DFT results

crystal & symmetry & method & calculated direct band gap [eV] & measured \\
\hline
monoclinic C$_{18}$H$_{10}$Cl$_{2}$N$_{2}$ & P2$_{1}$/c & PBEsol+D3(BJ) & 2.203 & - \\
Sc2O3 & C2/m & DD-PBE0 & 6.064 & Sc2O3 (Ia-3): band gap 6.0 eV (approximate) \\